Simulation summary

Calculations on the gas-phase oxidative addition of CH3OH to Ir(CH2CHCH2)(CO)2 to form IrH(CH2CHCH2)(CH3O)(CO)2 with CCSD(T)//ωB97X-D3(BJ) (remark: the same calculation in ωB97M-V missed its lab check on transition metals' reaction enthalpies) yield a reaction enthalpy at 298 K of 14.3 kJ/mol.

With ωB97M-V//ωB97X-D3(BJ), we obtain for the gas-phase proton-transfer reaction WO(CH3O)2Cl2 + CH3OH → WO(CH3O)3Cl + HCl (remark: this method missed its lab check on transition metals' reaction enthalpies) a reaction enthalpy at 298 K of 6.6 kJ/mol, a Gibbs energy of reaction at 100 °C and 1 bar of 8.5 kJ/mol, a Gibbs energy of reaction at 200 °C and 1 bar of 9.4 kJ/mol, a Gibbs energy of reaction at 300 °C and 1 bar of 10.3 kJ/mol and a Gibbs energy of reaction at 400 °C and 1 bar of 11.1 kJ/mol.

Calculations on NbF5 + In(CH3)3 → Nb(CH3)F4 + In(CH3)2F (gas-phase ligand exchange) with CCSD(T)//ωB97X-D3(BJ) (remark: not checked against measurements) yield a reaction enthalpy at 298 K of 39.8 kJ/mol.

With r2SCAN-D4//ωB97X-D3(BJ), we obtain for the gas-phase reaction of the iridium amidinate complex Ir(Me-amd)(CO)2 with atomic oxygen to form Ir(CH3NC(CH2)NCH3)(CO)2 and OH (Me-amd: N,N'-dimethylacetamidinate) (remark: the same calculation in ωB97M-V missed its lab check on transition metals' reaction enthalpies) a reaction enthalpy at 298 K of -60.1 kJ/mol.

Calculations on the gas-phase abstraction Ru(cymene)(tmm) + F → Ru(cyclo[C(C(CH3)2)CHCHC(CH3)CHCH])(tmm) + HF (cymene: p-cymene, tmm: trimethylenemethane) with ωB97M-V//ωB97X-D3(BJ) (remark: this method missed its lab check on transition metals' reaction enthalpies) yield a reaction enthalpy at 298 K of -191.4 kJ/mol, a Gibbs energy of reaction at 100 °C and 1 bar of -199.0 kJ/mol, a Gibbs energy of reaction at 200 °C and 1 bar of -201.1 kJ/mol, a Gibbs energy of reaction at 300 °C and 1 bar of -203.2 kJ/mol and a Gibbs energy of reaction at 400 °C and 1 bar of -205.3 kJ/mol.

Calculations on the gas-phase proton-transfer reaction Ta(OH)3Cl2 + H2O → Ta(OH)4Cl + HCl with ωB97M-V//ωB97X-D3(BJ) (remark: this method missed its lab check on transition metals' reaction enthalpies) yield a reaction enthalpy at 298 K of 8.3 kJ/mol, a Gibbs energy of reaction at 100 °C and 1 bar of 11.9 kJ/mol, a Gibbs energy of reaction at 200 °C and 1 bar of 12.4 kJ/mol, a Gibbs energy of reaction at 300 °C and 1 bar of 12.8 kJ/mol and a Gibbs energy of reaction at 400 °C and 1 bar of 13.0 kJ/mol.

Calculations on the protolysis Si(CH3)3(N(CH3)2) + CH3SH → Si(CH3)3(SCH3) + HN(CH3)2 (gas phase) with r2SCAN-D4//ωB97X-D3(BJ) yield a reaction enthalpy at 298 K of -9.3 kJ/mol.

Calculations on the gas-phase protolysis GaFI2 + HI → GaI3 + HF with PW6B95-D3(BJ)//ωB97X-D3(BJ) yield a reaction enthalpy at 298 K of -44.6 kJ/mol.